[HISS + one-dimensional multiphonon theory with HSE06 coupling] anatase TiO2, N-on-O substitution, net spin 0 μB at charge +7 and 1 μB at charge +6 (remark: it has rearranged away from the named sites; the same atoms are lower as another defect; one charge is never the lowest (negative U); an unsure charge correction; other routes probably dominate; such values missed their lab check badly, and real capture can be far faster): direct multiphonon capture cross-section at 300 K (electron capture at charge +7) = 3.3e-15 cm²
[HISS + one-dimensional multiphonon theory with HSE06 coupling] 4H-SiC, pair made of a vacancy on the Si sublattice and a H interstitial, on the quasi-cubic site of Si, net spin 1 μB at charge -2 and 0 μB at charge -3 (remark: such values missed their lab check badly, and real capture can be far faster): direct multiphonon capture cross-section at 300 K (electron capture at charge -2) = 1.3e-19 cm²
[HSE06 + one-dimensional multiphonon theory] Si2N2O (#36), F-on-O substitution, net spin 1 μB at charge 0 and 0 μB at charge -1, in a metastable form at charge 0 (remark: one charge is never the lowest (negative U); it has rearranged away from the named sites; one vibration describes it poorly; near or past the s-wave limit, so it only shows fast capture; depends on where the coupling is taken; such values missed their lab check badly, and real capture can be far faster): direct multiphonon capture cross-section at 300 K (electron capture at charge 0) = 6.7e-14 cm², direct multiphonon capture cross-section at 150 K (electron capture at charge 0) = 7.9e-14 cm², direct multiphonon capture cross-section at 450 K (electron capture at charge 0) = 6.3e-14 cm², direct multiphonon capture coefficient at 300 K (electron capture at charge 0) = 1.2e-06 cm³/s, activation energy of the capture cross-section near 300 K (electron capture at charge 0) = 0.00 eV
[HSE06 + one-dimensional multiphonon theory] rhombohedral LaAlO3 (R-3c), Fe on Al's site, net spin 3 μB at charge +2 and 2 μB at charge +1 (remark: the spin is unsure; such values missed their lab check badly, and real capture can be far faster): direct multiphonon capture cross-section at 300 K (hole capture at charge +1) = 7.3e-18 cm², direct multiphonon capture cross-section at 150 K (hole capture at charge +1) = 2.7e-18 cm², direct multiphonon capture cross-section at 450 K (hole capture at charge +1) = 1.1e-17 cm², direct multiphonon capture coefficient at 300 K (hole capture at charge +1) = 5.2e-11 cm³/s, activation energy of the capture cross-section near 300 K (hole capture at charge +1) = 0.03 eV
[HSE06 + one-dimensional multiphonon theory] wurtzite GaN (P63mc), Ca on Ga's site next to Cd on Ga's site, net spin 0 μB at charge 0 and 1 μB at charge -1 (remark: the spin is unsure; may be a broken-symmetry spin state; from an extrapolated curve; near or past the s-wave limit, so it only shows fast capture; such values missed their lab check badly, and real capture can be far faster): direct multiphonon capture cross-section at 300 K (hole capture at charge -1) = 4e-13 cm², direct multiphonon capture cross-section at 150 K (hole capture at charge -1) = 9.2e-13 cm², direct multiphonon capture cross-section at 450 K (hole capture at charge -1) = 2.4e-13 cm², direct multiphonon capture coefficient at 300 K (hole capture at charge -1) = 4e-06 cm³/s, activation energy of the capture cross-section near 300 K (hole capture at charge -1) = -0.03 eV
[DD-r²SCAN + one-dimensional multiphonon theory with HSE06 coupling] monoclinic HfO2 (#14), pair made of a La-on-Hf substitution and a Zr-on-Hf substitution, net spin 3 μB at charge +2 and 2 μB at charge +1 (remark: the host also self-traps holes; from an extrapolated curve; such values missed their lab check badly, and real capture can be far faster): direct multiphonon capture cross-section at 300 K (hole capture at charge +1) = 6.1e-17 cm²
[HISS + one-dimensional multiphonon theory with HSE06 coupling] cubic Y2O3, Zn-on-Y substitution, on the Y site with 6 O neighbours at a mean 2.28 Å, net spin 1 μB at charge -2 and 0 μB at charge -3 (remark: it has rearranged away from the named sites; one charge is never the lowest (negative U); such values missed their lab check badly, and real capture can be far faster): direct multiphonon capture cross-section at 300 K (electron capture at charge -2) = 2.6e-20 cm²
[HSE06 + one-dimensional multiphonon theory] wurtzite AlN (#186), Ir-on-Al substitution, net spin 3 μB at charge -1 and 2 μB at charge -2 (remark: the carrier changes its orbital on the way; from an extrapolated curve; such values missed their lab check badly, and real capture can be far faster): direct multiphonon capture cross-section at 300 K (electron capture at charge -1) = 4.2e-17 cm², direct multiphonon capture cross-section at 150 K (electron capture at charge -1) = 8.7e-18 cm², direct multiphonon capture cross-section at 450 K (electron capture at charge -1) = 8.2e-17 cm², direct multiphonon capture coefficient at 300 K (electron capture at charge -1) = 9e-10 cm³/s, activation energy of the capture cross-section near 300 K (electron capture at charge -1) = 0.05 eV
[HSE06 + one-dimensional multiphonon theory] α-Al2O3 (#167), Mg-on-Al substitution, net spin 1 μB at charge 0 and 0 μB at charge -1 (remark: from an extrapolated curve; near or past the s-wave limit, so it only shows fast capture; such values missed their lab check badly, and real capture can be far faster): direct multiphonon capture cross-section at 300 K (hole capture at charge -1) = 5e-14 cm², direct multiphonon capture cross-section at 150 K (hole capture at charge -1) = 9.2e-14 cm², direct multiphonon capture cross-section at 450 K (hole capture at charge -1) = 3.8e-14 cm², direct multiphonon capture coefficient at 300 K (hole capture at charge -1) = 4e-07 cm³/s, activation energy of the capture cross-section near 300 K (hole capture at charge -1) = -0.02 eV
[r²SCAN + one-dimensional multiphonon theory with HSE06 coupling] alpha-quartz SiO2 (P3221), Ge on Si's site next to Zr on Si's site, net spin 0 μB at charge 0 and 1 μB at charge -1 (remark: the same atoms are lower as another defect; the pair isn't bound at some charges; one vibration describes it poorly; from an extrapolated curve; such values missed their lab check badly, and real capture can be far faster): direct multiphonon capture cross-section at 300 K (electron capture at charge 0) = 5.3e-21 cm²
[DD-r²SCAN + one-dimensional multiphonon theory with HSE06 coupling] zincblende GaAs, pair made of an As-on-Ga antisite and a vacancy on the Ga sublattice, net spin 2 μB at charge +1 and 1 μB at charge 0 (remark: the same atoms are lower as another defect; the spin is unsure; the carrier changes its orbital on the way; from an extrapolated curve; near or past the s-wave limit, so it only shows fast capture; such values missed their lab check badly, and real capture can be far faster): direct multiphonon capture cross-section at 300 K (hole capture at charge 0) = 7.1e-14 cm²
[r²SCAN + one-dimensional multiphonon theory with HSE06 coupling] diamond cubic Si (Fd-3m), Zn on Si's site next to interstitial Cr, net spin 3 μB at charge +1 and 4 μB at charge 0 (remark: from an extrapolated curve; other routes probably dominate; depends on where the coupling is taken; such values missed their lab check badly, and real capture can be far faster): direct multiphonon capture cross-section at 300 K (hole capture at charge 0) = 4.4e-18 cm²
[HISS + one-dimensional multiphonon theory with HSE06 coupling] diamond-cubic Ge (#227), pair made of In at a substitutional site and the vacancy, net spin 1 μB at charge 0 and 0 μB at charge -1 (remark: it has rearranged away from the named sites; the spin is unsure; from an extrapolated curve; other routes probably dominate; such values missed their lab check badly, and real capture can be far faster): direct multiphonon capture cross-section at 300 K (hole capture at charge -1) = 5.8e-19 cm²
[DD-r²SCAN + one-dimensional multiphonon theory with HSE06 coupling] BN (F-43m), Co on B's site, net spin 2 μB at charge 0 and 3 μB at charge -1 (remark: from an extrapolated curve; other routes probably dominate; such values missed their lab check badly, and real capture can be far faster): direct multiphonon capture cross-section at 300 K (hole capture at charge -1) = 3.6e-20 cm²
[HISS + one-dimensional multiphonon theory with HSE06 coupling] beta-Ga2O3 (#12), pair made of a Ti-on-Ga substitution and a vacancy on the O sublattice, on the Ga site with 6 O neighbours at a mean 2.00 Å and the O site with 3 Ga neighbours at a mean 1.87 Å, net spin 0 μB at charge +1 and 1 μB at charge 0 (remark: the pair isn't bound at some charges; from an extrapolated curve; such values missed their lab check badly, and real capture can be far faster): direct multiphonon capture cross-section at 300 K (electron capture at charge +1) = 1.2e-14 cm²
[HSE06 + one-dimensional multiphonon theory] bixbyite In2O3 (Ia-3), Br on O's site, net spin 1 μB at charge +2 and 0 μB at charge +1 (remark: other routes probably dominate; such values missed their lab check badly, and real capture can be far faster): direct multiphonon capture cross-section at 300 K (electron capture at charge +2) = 1.2e-16 cm², direct multiphonon capture cross-section at 150 K (electron capture at charge +2) = 2e-17 cm², direct multiphonon capture cross-section at 450 K (electron capture at charge +2) = 3.4e-16 cm², direct multiphonon capture coefficient at 300 K (electron capture at charge +2) = 3.1e-09 cm³/s, activation energy of the capture cross-section near 300 K (electron capture at charge +2) = 0.07 eV